Computed values

crystal, symmetry, method, largest clamped Pockels coefficient r [pm/V], clamped n³r over the permittivity along the field in the best direction [pm/V], largest clamped n³r [pm/V]
GaAlSe3, "Pnma, orthorhombic", "at 0 K, the Pockels tensor", 0.00, 0.00, 0.00